hexagonal NbCu<sub>2</sub> [#191], (10-11) surface plane, 10.5 Å thick layer
functional: HISS
remark: doubtful: it includes the strain energy of another functional's geometry
surface energy: 2.17 J/m²

triclinic W<sub>2</sub>NCl<sub>8</sub> [#2]
functional: r2SCAN+rVV10
density of states within about 0.4 eV of the Fermi level: 0.489 states/eV per atom

SrPuO4 [R-3m]
functional: HSE
magnetic moment: 0.33 μB per atom

CaAuBiSe3 [P21/m], (100) surface, 15.1 Å film
functional: SCAN+rVV10
ionization energy: 4.94 eV

Mg5Bi [R32], (10-10) surface, 6.4 Å film
functional: HSE03
remark: doubtful
work function: 3.43 eV

cubic MgRh<sub>4</sub>Se<sub>8</sub> [#216], (001) surface plane, 10.4 Å thick layer
functional: HSE
calculated band gap: 0.00 eV

monoclinic Ti<sub>7</sub>Mn<sub>2</sub> [#12], (001) surface plane, 17.9 Å thick layer
functional: GGA-PBEsol
density of states within about 0.2 eV of the Fermi level: 1.200 states/eV per atom

tetragonal Fe<sub>3</sub>Co<sub>3</sub>Ni [#107], (110) surface plane, 3.5 Å thick layer
functional: r2SCAN+rVV10
density of states within about 0.2 eV of the Fermi level: 0.923 states/eV per atom
spin polarisation near the Fermi level: -67.67 %
largest spin moment on one atom: 3.187 μB

rhombohedral Pb<sub>5</sub>Se<sub>2</sub>Te<sub>3</sub> [#166], (11-20) surface plane, 8.9 Å thick layer
functional: DFT-LDA
remark: doubtful: it includes the strain energy of another functional's geometry
surface energy: 0.41 J/m²

cementite-type Cr<sub>3</sub>C
functional: r²SCAN
density of states within about 0.4 eV of the Fermi level: 0.765 states/eV per atom

trigonal Ca<sub>3</sub>Al<sub>3</sub>Si<sub>2</sub>TaO<sub>14</sub> [#150], germanium-for-aluminum substitution, sublattice concentration 1/9
functional: BEEF-vdW
remark: doubtful: the cell isn't fully relaxed
net spin moment of the cell: 0.999 μB
largest spin moment on one atom: 0.288 μB

trigonal Fe<sub>7</sub>Co<sub>2</sub> [#164], (10-10) surface plane, 3.4 Å thick layer
functional: GGA-PBEsol
work function: 4.39 eV

tetragonal Ca<sub>2</sub>IrAgC [#123], neutral iridium vacancy, 30-site supercell
functional: HSEsol
density of states within about 0.4 eV of the Fermi level: 0.279 states/eV per atom

Nb5Mo4Cu [P4/mmm]
functional: GGA-PBEsol
density of states within about 0.4 eV of the Fermi level: 0.776 states/eV per atom

orthorhombic Sc<sub>4</sub>AsSe<sub>3</sub> [#65]
functional: r²SCAN
volume: 20.6 Å³ per atom

TiPo [P63/mmc], (10-10) surface, 6.4 Å film
functional: rev-vdW-DF2
work function: 4.11 eV

monoclinic AgCdAlTe<sub>3</sub> [#8], cobalt-for-aluminum substitution, sublattice concentration 1/6
functional: HSE
remark: doubtful: the moment doesn't fit the electron count, so bands are partly filled on this k-mesh
calculated widest gap near the Fermi level: 1.290 eV
calculated gap between filled and empty levels: 0.000 eV
net spin moment of the cell: 3 μB
largest spin moment on one atom: 2.585 μB

HfZr4Ti2N7 [R3m], C substituting for N (site 2 of 7), 4.76% C
functional: r²SCAN
lattice constant a: 3.180 Å
lattice constant c: 54.31 Å
mean distance from the doped site to its 6 nearest neighbours: 2.262 Å
change in volume per atom: 0.439 %

monoclinic Cd<sub>4</sub>Zn<sub>6</sub>TeS<sub>3</sub>Se<sub>6</sub> [#6]
functional: PET-OMat-S (machine-learned potential)
shear modulus (Hill average): 21.99 GPa
Young's modulus (Hill average): 57.70 GPa
highest zone-centre vibration of the computed cell: 300.5 cm⁻¹
energy of mixing from Cd2Zn3S2Se3 and Cd2Zn3Te2Se3 in the R3m structure: -7.253 meV/atom
Poisson's ratio (Hill average): 0.312
longitudinal speed of sound in a polycrystal: 4.007 km/s

tetragonal MgY<sub>4</sub>In<sub>3</sub> [#139], (100) surface plane, 10.5 Å thick layer
functional: GGA-PBEsol
density of states within about 0.2 eV of the Fermi level: 0.854 states/eV per atom

tetragonal TiNbAu [#129]
functional: r²SCAN
density of states within about 0.4 eV of the Fermi level: 0.861 states/eV per atom

tetragonal La<sub>8</sub>PtPd<sub>5</sub> [#82], neutral lanthanum vacancy (next to 2 Pd and 1 Pt), 28-site supercell
functional: GGA-PBEsol
density of states within about 0.4 eV of the Fermi level: 0.918 states/eV per atom

cubic Pt<sub>3</sub>In<sub>7</sub> [#229], vanadium-for-indium substitution (4-fold site), sublattice concentration 1/28
functional: HSE
density of states within about 0.4 eV of the Fermi level: 0.240 states/eV per atom
spin polarisation near the Fermi level: 4.99 %
largest spin moment on one atom: 2.744 μB

monoclinic NbVSb<sub>4</sub> [#8]
functional: GGA-PBEsol
calculated band gap: 0.00 eV

rhombohedral In<sub>5</sub>GaAlP<sub>7</sub> [#160], neutral antisite aluminum on the phosphorus sublattice (site 3 of 7), 42-site supercell
functional: r2SCAN+D3(BJ)-ATM
remark: doubtful
net spin moment of the cell: 0.248 μB
largest spin moment on one atom: 0.035 μB

Ti<sub>2</sub>ZnN MAX phase, sulfur-for-nitrogen substitution, sublattice concentration 1/8
functional: GGA-PBEsol
substitution energy: 2.49 eV

rhombohedral tristrontium dibismuthide [#167], (10-11) surface plane, 10.4 Å thick layer
functional: HSE
calculated band gap: 0.96 eV

triclinic ScSb<sub>3</sub>Se<sub>4</sub>Te<sub>2</sub> [#1]
functional: HSE06+D3(BJ)
calculated widest gap near the Fermi level: 0.831 eV
calculated gap between filled and empty levels: 0.831 eV

triclinic KHSe<sub>3</sub> [#2], (100) surface plane, 18.9 Å thick layer
functional: HISS
electron affinity: 3.49 eV

hexagonal CaRh<sub>6</sub>As<sub>4</sub> [#187], silicon-for-arsenic substitution (9-fold site), sublattice concentration 1/12
functional: GGA-PBEsol
density of states within about 0.4 eV of the Fermi level: 0.456 states/eV per atom

La3IrNi2Zn3 [P-62m], (10-10) surface, 18.5 Å film
functional: GGA-PBEsol
density of states within about 0.2 eV of the Fermi level: 0.687 states/eV per atom

BaPd3Ga2 [P6/mmm]
functional: vdW-DF3-opt2
density of states within about 0.4 eV of the Fermi level: 0.342 states/eV per atom